First-principles data

Q: What does r2SCAN+rVV10 give for CoPtNi2 [I4/mmm]?
A: The DOS within ~0.4 eV of EF is 0.981 states/eV per atom, the spin polarization ratio near the Fermi energy is -71.35 % and the maximum local spin moment is 2.049 μB.

Q: What does TM give for a Bi atom occupying a Zr lattice site (BiZr) (site 2 of 3) in Zr3S2Te4 [P3m1] (on 1 of 12 sublattice sites)?
A: The DOS within ~0.4 eV of EF is 0.252 states/eV per atom.

Q: What does DFT (r2SCAN) give for Li2Ga22Ge3 [P1] (close pair) (remark: doubtful)?
A: The DOS within ~0.4 eV of EF is 0.310 states/eV per atom.

Q: What does rMS-RPBEl give for Ni substituting for Cr in W3Cr [Fm-3m] (1 in 8)?
A: The DOS within ~0.4 eV of EF is 0.579 states/eV per atom.

Q: What does DFT (PBEsol) give for a neutral Ti vacancy (next to 12 Fe and 4 Ti) in Ti3Fe8Pt [P3m1] (36-atom cell) (remark: doubtful)?
A: The DOS within ~0.4 eV of EF is 1.167 states/eV per atom, the spin polarization ratio near the Fermi energy is -7.13 %, the cell spin magnetic moment is 26.5 μB and the maximum local spin moment is 1.505 μB.

Task: estimate the DFT (PBEsol) result for an In atom occupying a Ge lattice site (InGe) in Heusler Co2MnGe (on 1 of 8 sublattice sites).
Answer: DOS within ~0.4 eV of EF 0.429 states/eV per atom, spin polarization ratio near the Fermi energy 63.05 %, cell spin magnetic moment 39.02 μB and maximum local spin moment 3.011 μB

Q: What does hybrid DFT (HSE06) give for an Ag atom occupying a Ti lattice site (AgTi) (site 2 of 3) in Ni6Ti5Mg [C2/m] (on 1 of 10 sublattice sites)?
A: The DOS within ~0.4 eV of EF is 0.551 states/eV per atom.

Task: estimate the DFT (r2SCAN) result for Ir2WNb3Ta4 [Amm2].
Answer: DOS within ~0.4 eV of EF 0.585 states/eV per atom and alloy formation enthalpy from the I4/mmm parent compounds Ta2W2Ir and Ta2Nb2Ir -19.22 meV atom⁻¹

Task: estimate the DFT (r2SCAN) result for Sn4Ge3C [P-43m].
Answer: DOS within ~0.4 eV of EF 0.126 states/eV per atom and alloy formation enthalpy from the F-43m parent compounds SnC and SnGe 158.6 meV atom⁻¹

Task: estimate the DFT (r2SCAN) result for Al substituting for Mg in MgLaNi2P2 [P-3m1] (1 in 4).
Answer: DOS within ~0.4 eV of EF 0.394 states/eV per atom

Task: estimate the DFT (PBEsol) result for a Cu atom occupying an Al lattice site (CuAl) in AlTa4C3 MAX phase (x_Cu = 16.7%).
Answer: DOS within ~0.4 eV of EF 0.250 states/eV per atom

Q: What does WC give for GaZnAu2Sr [I-4m2]?
A: The DOS within ~0.4 eV of EF is 0.460 states/eV per atom.